Calculated properties

One CH4 molecule in non-crystalline TiSi₂O₆ (at one cell's bottleneck, in a ring of 1 Ti, 5 Si and 6 O atoms, centred 1.81 Å from the nearest atom of the undisturbed glass, closest contact H to O 2.07 Å, at the transition state) was studied in r2SCAN+rVV10 (remark: a learned potential made the glass), where its guest harm. vib. freq. (13th highest, glass fixed) equals 360 cm⁻¹ and its guest harm. vib. freq. (14th highest, glass fixed) equals 350 cm⁻¹.